Calculated properties

According to transition-state theory on HSE06-D3(BJ)//r2SCAN+rVV10 with a CCSD(T) cluster correction, the reaction O-SiHCl2* + NH3 → O-SiCl2(NH2)* + H2 (co-reactant's ligand exchange; following O-H* + SiHCl3 → O-SiHCl2* + HCl; the grafted Si is bonded to one O of the surface) on α-cristobalite SiO<sub>2</sub>(101) with a single-silanol density of 4.9 nm⁻² (1.63 nm² surface cell) (remark: r2SCAN+rVV10 missed its lab check on barriers) has a log10 of the reaction rate per free site (s⁻¹) from the gas phase at 1 Torr and 100 °C of -12.9, a log10 of the reaction rate per free site (s⁻¹) from the gas phase at 1 Torr and 200 °C of -10.0, a log10 of the reaction rate per free site (s⁻¹) from the gas phase at 1 Torr and 300 °C of -8.1, a log10 of the reaction rate per free site (s⁻¹) from the gas phase at 1 Torr and 400 °C of -6.8, a log10(k/s⁻¹) from the adsorbed state at 100 °C of -8.8 and a log10(k/s⁻¹) from the adsorbed state at 200 °C of -4.4.